First-principles data

crystal & space group & case & functional & remark & p-orbital spin population in the atom's PAW sphere [electrons] \\
\hline
HfO2 & Pca21 & Al on Hf's site next to N on O's site, charge +3, spin 1/2, on the O site with 3 Hf at a mean 2.10 Å, about C1 symmetry, nucleus: O with 1 N at 1.32 Å and 2 Hf at 2.16 to 2.52 Å, 1.32 Å from the atom with the most spin & HSE06 & the electron may be partly the host's own & 0.180 \\
α-Al2O3 & R-3c & Ge on Al's site next to N on O's site, charge -1, spin 1/2, about C1 symmetry, nucleus: O with 3 Al at 1.79 to 1.91 Å, 2.39 Å from the atom with the most spin & HSE06 & this charge is never the stable one & 0.065 \\